| Compound | Symmetry | Case | Theory | Remark | Result |
|---|---|---|---|---|---|
| rhombohedral InB$_3$N$_3$P | R3m | - | DFT (r2SCAN) | - | ρ 4.738 g/cm³; average nearest-neighbor distance 1.616 Å; unit cell dimension a 2.992 Å; length of lattice vector c 29.87 Å; average distance from the In site to its 3 nearest neighbors 2.050 Å |
| monoclinic Na$_2$In$_2$OSe$_3$ | C2 | - | DFT (r2SCAN) | - | lowest zone-centre optic mode frequency (negative when imaginary) 61.38 cm^-1; mean high-frequency relative permittivity 4.786; long-wavelength index of refraction (isotropic average) 2.188 |
| CaPtBr6 | R-3 | - | DFT (r2SCAN) | - | cell volume per atom 29.2 A^3/atom |
| tetragonal FePtNi | I4mm | +1.6% biaxial strain in the (110) plane | DFT (r2SCAN) | - | cell volume per atom 12.9 A^3/atom |
| tetragonal In$_2$BP$_3$ | I$\bar{4}$m2 | - | rev-vdW-DF2 | - | cell volume per atom 20.8 A^3/atom |
| orthorhombic Mn$_2$Co$_3$Al | Cmmm | - | hybrid DFT (HSE06) | doubtful | cell volume per atom 13.4 A^3/atom |
| CdHfN2 | R-3m | on the lattice of MgHfN2 | revTPSS | - | theoretical lowest direct band-gap energy E$_{dir}$ 2.478 eV |
| orthorhombic VAu$_2$ | Immm | - | hybrid DFT (HSE06) | not the ground state; doubtful: it relaxed to a cell whose proportions differ from the given one's by over 8%; without LO-TO splitting | ω$_{max}$(Γ) 206 cm^-1 |
| rhombohedral InGaMgO$_4$ | R3m | - | DD-RSH-CAM | - | theoretical bandgap energy 5.08 eV |
| TaP | I41md | +1.6% biaxial strain in the (001) plane, other dimensions held | DFT (r2SCAN) | - | average nearest-neighbor distance 2.546 Å; smallest first-neighbour distance of phosphorus 2.546 Å; d$_{max}$ from P to its first coordination shell 2.567 Å |
| monoclinic Cr$_2$Ta$_2$C$_3$ | C2/m | +1% biaxial strain in the (010) plane | SevenNet-l3i5 (machine-learned potential) | - | lowest zone-centre optic mode frequency (negative when imaginary) 88.59 cm^-1 |
| orthorhombic Sr$_4$SSe$_3$ | Cmmm | - | PBEsol+D3(BJ) | - | hole effective mass m$_h$* harmonically averaged over directions 0.440 m0 |